According to HSE06, the (101̄4) surface plane of Bi₅Ga₃Cl₁₂ (R3̄c) (top layer Cl, then Ga, Cl, Cl, BiCl, Cl, Cl and Bi, from the bulk band edges) has an ionisation energy of 7.4 eV.
At the r2SCAN+rVV10 level, the (100) surface plane of PtB₂S₄O₁₆ (P1̄) (top layer O, then SO₂, from the bulk band edges) shows an ionisation energy of 7.7 eV.